Calculated properties

Calculations on the third intermediate in the aqueous cleavage of the Ge-O bond of GeCl3-OGeH3 (a cluster model of GeO2) by acid hydrolysis with H3O⁺ (3 further explicit waters, etchant at 1 mol/L, associative path; at this point: adduct) with ωB97M-V/SMD//B3LYP-D4 yield a Ge-O Wiberg bond order (bond to the leaving group) of 0.42, an intrinsic atomic orbital charge on the central Ge of 1.27 e and an intrinsic atomic orbital charge on the leaving O of -0.77 e. Calculations on the second intermediate in the aqueous cleavage of the Ge-O bond of Ge(OH)2F-OSiH3 (a cluster model of SiGe's oxide) by HF with H3O⁺ (3 further explicit waters, etchant at 1 mol/L, its parts already together, associative path; at this point: adduct) with ωB97M-V/SMD//B3LYP-D4 yield a Ge-O Wiberg bond order (bond to the leaving group) of 0.74, an intrinsic atomic orbital charge on the central Ge of 1.85 e and an intrinsic atomic orbital charge on the leaving O of -0.98 e. Calculations on the fourth transition state in the aqueous cleavage of the Ge-O bond of GeF3-OSiH3 (a cluster model of SiGe's oxide) by HF with H3O⁺ (3 further explicit waters, etchant at 1 mol/L, its parts already together, associative path; at this point: Ge-O breaks) with ωB97M-V/SMD//B3LYP-D4 (remark: the vibrations don't confirm a saddle) yield a Ge-O Wiberg bond order (bond to the leaving group) of 0.03, an intrinsic atomic orbital charge on the central Ge of 1.94 e and an intrinsic atomic orbital charge on the leaving O of -0.84 e. With ωB97M-V/SMD//B3LYP-D4, we obtain for the third transition state in the aqueous cleavage of the Ge-O bond of GeF3-OSiH3 (a cluster model of SiGe's oxide) by HF2⁻ (3 further explicit waters, etchant at 1 mol/L, associative path; at this point: H transfer) a Ge-O Wiberg bond order (bond to the leaving group) of 0.46, an intrinsic atomic orbital charge on the central Ge of 1.87 e and an intrinsic atomic orbital charge on the leaving O of -0.88 e. Calculations on the second intermediate in the aqueous cleavage of the Ge-O bond of GeCl2(OH)-OGeH3 (a cluster model of GeO2) by acid hydrolysis with H3O⁺ (3 further explicit waters, etchant at 1 mol/L, associative path; at this point: adduct) with ωB97M-V/SMD//B3LYP-D4 yield a Ge-O Wiberg bond order (bond to the leaving group) of 0.60, an intrinsic atomic orbital charge on the central Ge of 1.45 e and an intrinsic atomic orbital charge on the leaving O of -0.78 e. Calculations on the second intermediate in the aqueous cleavage of the Ge-O bond of Ge(OH)2F-OGe(OH)3 (a cluster model of GeO2) by HF with H3O⁺ (3 further explicit waters, etchant at 1 mol/L, its parts already together, associative path; at this point: adduct) with ωB97M-V/SMD//B3LYP-D4 yield a Ge-O Wiberg bond order (bond to the leaving group) of 0.43, an intrinsic atomic orbital charge on the central Ge of 1.85 e and an intrinsic atomic orbital charge on the leaving O of -0.80 e. Calculations on the first intermediate in the aqueous cleavage of the Ge-O bond of GeCl2(OH)-OGeH3 (a cluster model of GeO2) by acid hydrolysis with H3O⁺ (3 further explicit waters, etchant at 1 mol/L, associative path; at this point: adduct) with ωB97M-V/SMD//B3LYP-D4 yield a Ge-O Wiberg bond order (bond to the leaving group) of 0.74, an intrinsic atomic orbital charge on the central Ge of 1.43 e and an intrinsic atomic orbital charge on the leaving O of -0.89 e. Calculations on the first transition state in the aqueous cleavage of the Ge-O bond of Ge(OH)3-OSiH3 (a cluster model of SiGe's oxide) by HF (3 further explicit waters, etchant at 1 mol/L, associative path; at this point: Ge-F forms and 2 H transfers) with ωB97M-V/SMD//B3LYP-D4 yield a Ge-O Wiberg bond order (bond to the leaving group) of 0.71, an intrinsic atomic orbital charge on the central Ge of 1.77 e, an intrinsic atomic orbital charge on the leaving O of -0.99 e and a Ge-F Wiberg bond order (forming bond) of 0.14.